First-principles data

Crystal; Symmetry; Method; Remark; Energy of mixing from SnGe3 and SnSi3 in the R3m structure [meV/atom]
Sn2Si5Ge; Pm; r²SCAN+rVV10; doubtful: it includes the strain energy of another functional's geometry; 9.324